Computed values

Task: estimate the r2SCAN result for Sc$_{3}$Ag$_{2}$Al (space group Cmmm, no. 65).
Answer: Sc 3d orbital occupancy per atom 1.9, E$_{F}$-referenced center of mass of the occupied Sc 3d partial DOS -1.74 eV, Ag 4d orbital occupancy per atom 9.7, E$_{F}$-referenced center of mass of the occupied Ag 4d partial DOS -5.38 eV, Al 3p orbital occupancy per atom 2.7 and E$_{F}$-referenced center of mass of the occupied Al 3p partial DOS -2.30 eV

Q: What does r2SCAN+rVV10 give for AuSCl$_{5}$ (space group P2$_{1}$/c, no. 14)?
A: The m$_{e}$* (DOS) is 6.0 m_0, the effective conduction band density of states (300 K) is 3.7e+20 per cm³, the energy offset of the second conduction band from the first is 0.00 eV, the valence-band hole effective mass is 7.7 m_0, the m$_{dh}$* is 9.5 m_0 and the effective density of states in the valence band at 300 K is 7.4e+20 per cm³.

Task: estimate the r2SCAN result for La$_{3}$Ru$_{3}$Zn$_{8}$ (space group Immm, no. 71).
Answer: C$_{11}$ 141 GPa, C$_{12}$ 39.2 GPa, C$_{13}$ 64.8 GPa, C$_{22}$ 94.6 GPa, C$_{23}$ 57.6 GPa and C$_{33}$ 109 GPa

Q: What does r2SCAN give for Sr$_{5}$Al$_{5}$Sn (space group P$\bar{6}$m2, no. 187)?
A: The unscreened Drude ħω_p is 2.49 eV, the minimum unscreened ħω_p over polarizations is 2.41 eV, the first (lowest) plasmon energy is 11.37 eV, the solar absorptance at zero transmittance is 47 %, the visible light transmission (VLT) through a 10 nm film is 24 % and the width of the hyperbolic region is 0.00 eV.

Q: What does r2SCAN+U give for Sr6NiRu2O12 (space group C2/m)?
A: The K$_{0}$ is 127 GPa.

Task: estimate the r2SCAN result for Ni2Sb3As (space group Pm).
Answer: resistivity–mean free path product along the worst axis 20.3 ×10⁻¹⁶ Ω m²

Task: estimate the r2SCAN result for Mg$_{3}$RuZn$_{8}$ (space group P3m1, no. 156).
Answer: Re ε$_{r}$ at 633 nm wavelength -0.09 and imaginary part of the dielectric function at 633 nm 39

Q: What does r2SCAN shifted to the HSE06 gap give for PaPdGeH (space group P3m1, no. 156)?
A: The refractive index at 589 nm (E ⊥ c) is 3.72 and the refractive index along the c axis at 589 nm is 3.54.

Q: What does r2SCAN+U give for Cs2AcCo2O6 (space group R-3m)?
A: The volume per atom is 20.8 Å³/atom.

Task: estimate the r2SCAN result for RhPd$_{6}$Au (space group P4/mmm, no. 123).
Answer: formation enthalpy 0.00 eV atom⁻¹

Task: estimate the r2SCAN+rVV10 result for CH$_{3}$NdO$_{7}$S (space group P4$_{3}$, no. 78).
Answer: bulk modulus of elasticity 45.6 GPa

Task: estimate the r2SCAN result for Nb$_{3}$P (space group P4$_{2}$/n, no. 86).
Answer: K$_{0}$ 204 GPa